[r2SCAN+rVV10] bare Ru(0001) slab, reaction BuNH2 → C4H10N* + H* (by C-H scission; BuNH2 = butylamine), A = 1.01 nm² per cell: C–H separation at the saddle point for the bond that breaks = 1.55 Å, lower bound on the magnitude of the imaginary vibrational frequency at the transition state = 931 cm⁻¹, ZPE correction to E_TS (reference: separated reactants) = -0.14 eV
[r2SCAN+rVV10] otherwise H-covered Si(001)-2×1 with unrebonded SB steps, reaction CH3* + H* → CH4(g) (recombinative desorption) at two neighbouring atoms of a step's edge (Si-CH3 and Si-H), 4.73 nm² cell: transition-state interatomic distance of the C–H bond made in the reaction = 1.32 Å, R(Si-C) in the transition-state geometry, bond broken = 2.15 Å, R(Si-H) in the transition-state geometry, bond broken = 2.00 Å, lower bound on the imaginary vibrational wavenumber of the transition state = 1127 cm⁻¹
[r2SCAN+rVV10] bare W(110) slab, reaction OctPO3H2 → C8H18O3P* + H* (by C-H scission; OctPO3H2 = octylphosphonic acid), A = 1.48 nm² per cell (remark: crowded by its periodic images): C–H separation at the saddle point for the bond that breaks = 1.39 Å, lower bound on the magnitude of the imaginary vibrational frequency at the transition state = 985 cm⁻¹
[r2SCAN+rVV10] bare TiN(100), reaction GaMe3 → C3H8Ga* + H* (by C-H scission, on the surface's metal atoms; GaMe3 = trimethylgallium), 1.16 nm² cell: C–H separation at the saddle point for the bond that breaks = 1.76 Å, lower bound on the magnitude of the imaginary vibrational frequency at the transition state = 844 cm⁻¹, ZPE correction to E_TS (reference: separated reactants) = -0.11 eV
[r2SCAN+rVV10] bare Mo(110) slab, reaction SiPh(OMe)3 → C9H13O3Si* + H* (by C-H scission; SiPh(OMe)3 = trimethoxy(phenyl)silane), A = 1.12 nm² per cell (remark: crowded by its periodic images): C–H separation at the saddle point for the bond that breaks = 1.47 Å, lower bound on the magnitude of the imaginary vibrational frequency at the transition state = 1206 cm⁻¹
[r2SCAN+rVV10] bare Pt(111), reaction Mo(PhEt)2 → C16H19Mo* + H* (by C-H scission; Mo(PhEt)2 = bis(ethylbenzene)molybdenum), 1.07 nm² cell (remark: crowded by its periodic images): C–H separation at the saddle point for the bond that breaks = 1.72 Å, lower bound on the magnitude of the imaginary vibrational frequency at the transition state = 476 cm⁻¹
[r2SCAN+rVV10] H-passivated GaN(0001) (2×2) surface with N adatoms, reaction Al(CH3)3(g) + H* → Al(CH3)2* + CH4(g) (exchange with a surface group; the molecule's C atom bonds to the surface group's H atom, and the rest of the molecule stays on the surface) at a surface N adatom, A = 1.05 nm² per surface cell: transition-state interatomic distance of the C–H bond made in the reaction = 1.47 Å, R(Al-C) in the transition-state geometry, bond broken = 2.14 Å, R(N-H) in the transition-state geometry, bond broken = 1.32 Å, lower bound on the imaginary vibrational wavenumber of the transition state = 1297 cm⁻¹
[r2SCAN+rVV10] bare Cu(111) slab, reaction imidazole → C3H3N2* + H* (by C-H scission), A = 0.88 nm² per cell: C–H separation at the saddle point for the bond that breaks = 1.51 Å, lower bound on the magnitude of the imaginary vibrational frequency at the transition state = 1086 cm⁻¹, ZPE correction to E_TS (reference: separated reactants) = -0.17 eV
[r2SCAN+rVV10] bare WC(0001), ending in W, reaction aniline → C6H6N* + H* (by C-H scission), A = 0.88 nm² per cell: C–H separation at the saddle point for the bond that breaks = 1.60 Å, lower bound on the magnitude of the imaginary vibrational frequency at the transition state = 1200 cm⁻¹